According to DFT (r2SCAN), orthorhombic Li₃AlF₆ has a cell volume per atom of 9.4 Å3/atom.